Calculated properties

Q: What does PET-OMat-S+D3(BJ) (machine-learned potential) give for Mo2Se3Te (P3m1) (P3m1 order with 24% unlike pairs)?
A: The configurational energy relative to the ordered P3m1 structure containing 6% unlike pairs is -0.203 meV atom⁻¹.

Q: What does PET-MAD-S 1.6+D3(BJ) (machine-learned potential) give for monoclinic SnCdO₂ (P2₁/m, No. 11) (at 9 GPa)?
A: The volume per atom is 14.8 Å^3/atom.

Q: What does DFT (r2SCAN) give for cubic NbHf₃O₈ (Pm3̄m, No. 221) (-3% biaxial strain in the (001) plane) (remark: doubtful: the average over energy may be far from the value at the Fermi level itself, and can even change the other way)?
A: The average DOS within approximately ±0.4 eV of the Fermi level is 0.317 states/eV per atom.

Q: What does DFT (PBEsol) give for orthorhombic Zn₂CdMgO₄ (Ima2, No. 46)?
A: The reciprocal of the direction-averaged inverse hole effective mass is 0.553 m_0 and the E − E(Pm ordering) is -0.325 meV atom⁻¹.

Task: estimate the DFT (PBEsol) result for CrZrCN (P4/mmm) (remark: not the ground state).
Answer: E_f -0.60 eV atom⁻¹

Q: What does DFT (PBE) give for orthorhombic ZrSi₂O₆ (C222, No. 21)?
A: The volume per atom is 17.4 Å^3/atom.

Q: What does DFT (LDA) give for trigonal Ni₂RuGe₆ (P3̄m1, No. 164)?
A: The E_f is -0.13 eV atom⁻¹.

Q: What does DFT (PBE) give for NaLi2CuTiSe4 (P-42m) (-3% biaxial strain in the (001) plane)?
A: The strain energy per atom is 7.509 meV atom⁻¹ and the average in-plane normal stress (+ tensile, − compressive) is -1.589 GPa.

Task: estimate the SevenNet-0 (machine-learned potential) result for tetragonal Al₂PtIr (P4/mmm, No. 123) (+2% biaxial strain in the (001) plane) (remark: without LO-TO splitting).
Answer: highest phonon wavenumber at q = 0 (without LO–TO splitting) 383 1/cm

Q: What does DFT (LDA) give for tetragonal magnesium oxide (P4₂/mnm, No. 136) (on the lattice of ZnO)?
A: The lowest zone-center optical phonon frequency (negative if imaginary) is 101.1 1/cm, the direction-averaged optical dielectric constant is 2.898, the long-wavelength refractive index n_∞ averaged over polarisation directions is 1.702 and the birefringence Δn (n_e − n_o) is -0.017.
When unstrained MgO (Fm-3m) is measured, the electronic permittivity is 3.01 and the refractive index is 1.74 (mean index).

Task: estimate the DFT (PBE) result for monoclinic MnPb₂S₃ (C2/m, No. 12) (remark: doubtful: it includes the strain energy of another functional's geometry).
Answer: E_f -0.48 eV atom⁻¹

Task: estimate the SevenNet-l3i5 (machine-learned potential) result for cubic ZrTiSr₂O₆ (Fm3̄m, No. 225).
Answer: E_f -3.17 eV atom⁻¹

Q: What does DFT (PBE) give for tetragonal NbZrN₂ (P4/mmm, No. 123) (-0.75% uniaxial strain along [100])?
A: The average DOS within approximately ±0.2 eV of the Fermi level is 0.461 states/eV per atom, the strain energy per atom is 0.669 meV atom⁻¹ and the σ (uniaxial, tension positive) is -2.502 GPa.

Task: estimate the DFT (PBEsol) result for tetragonal Nb₂SnBaO₆ (P4/mmm, No. 123) (at 10 GPa).
Answer: average DOS within approximately ±0.2 eV of the Fermi level 0.288 states/eV per atom

Q: What does DFT (r2SCAN) give for tetragonal TaAlPb₂O₆ (P4/mmm, No. 123) (+0.5% biaxial strain in the (001) plane) (remark: doubtful)?
A: The conduction-band effective mass is 0.45 m_0.

Task: estimate the PBE+D3(BJ) result for a nanosheet of arsenic telluride (+1.2% biaxial strain in its plane).
Answer: CBM depth below vacuum 4.35 eV